First-principles data

With r2SCAN+rVV10, we obtain for the reaction I(g) → I(surface) on germanium (100) surface, initially bare with p(2×2) buckled dimers, with 1.6 × 10¹⁴ I atoms/cm² adsorbed (A = 1.28 nm² per surface cell) (remark: this method missed its lab check on metals) a mean reaction energy (from zero up to this coverage) of -2.73 eV.